First-principles data

the reaction TiF3* → TiF2* + F* on Si/Ti-terminated Ti5Si3(0001) by rev-vdW-DF2 (remark: the program warned about an electronic state) -> Ti-F bond length in the transition state (breaking bond) 3.72 angstrom, absolute value of the transition-state imaginary frequency, frozen slab 83 cm^-1, q_ads(TS), net Bader charge -0.85 e, ZPE correction to the forward barrier -0.01 eV